Computed values

Zr(NEtMe)4 adsorbed on α-quartz SiO2(0001) with 9.7 geminal silanols per nm², 0.70 intact molecules per nm² by r²SCAN+rVV10 (remark: at best metastable, as a reacted form is lower in r2SCAN+rVV10) → minimum nonbonded Zr(ads)···O(surf) distance 3.48 Å, largest change in Zr-N bond length on adsorption -0.023 Å, largest change in C-H bond length on adsorption 0.010 Å